Calculated properties

[r2SCAN+rVV10] YAgTeSe in P2₁, No. 4, at 300 K: frequency at which the normalised accumulated lattice thermal conductivity reaches 50% = 26 cm⁻¹, frequency at which the normalised accumulated lattice thermal conductivity reaches 90% = 120 cm⁻¹
[HSE06 with spin–orbit coupling] HgS in P63/m, holes: Seebeck coefficient at room temperature and a carrier concentration of 1e+18 cm⁻³ = 410 uV/K, Seebeck coefficient at room temperature and a carrier concentration of 1e+19 cm⁻³ = 220 uV/K, Seebeck coefficient at room temperature and a carrier concentration of 1e+20 cm⁻³ = 80 uV/K, Seebeck coefficient at room temperature and a carrier concentration of 1e+21 cm⁻³ = 9 uV/K